## RbTcF₆ [Fm-3m], (110) plane strained biaxially by +3%
PET-OMat-S (machine-learned potential) results
lowest optical-branch frequency at the BZ center (negative for an imaginary mode): 34.09 1/cm

## WH [P63/mmc], -4.5% biaxial strain in the (0001) plane
MACE-MPA-0 (machine-learned potential) results
lowest optical-branch frequency at the BZ center (negative for an imaginary mode): 107.0 1/cm

## Ca₂ZnO₃ [Pnma]
HSE results
lowest optical-branch frequency at the BZ center (negative for an imaginary mode): 75.67 1/cm

## LaPtGe3 [I4mm]
PET-OMat-S (machine-learned potential) results
lowest optical-branch frequency at the BZ center (negative for an imaginary mode): 70.56 1/cm

## Ag4NiAu [P4/mmm]
GGA-PBEsol results
lowest optical-branch frequency at the BZ center (negative for an imaginary mode): 54.21 1/cm

## TiHfTaSe6 [P3m1]
r2SCAN+rVV10 results
lowest optical-branch frequency at the BZ center (negative for an imaginary mode): 19.49 1/cm

## Ba₃HfZrTiO₉ [P3m1]
PET-OMat-S+D3(BJ) (machine-learned potential) results
lowest optical-branch frequency at the BZ center (negative for an imaginary mode): 90.57 1/cm

## BaTiP2S8 [P-3]
r²SCAN results
lowest optical-branch frequency at the BZ center (negative for an imaginary mode): 51.15 1/cm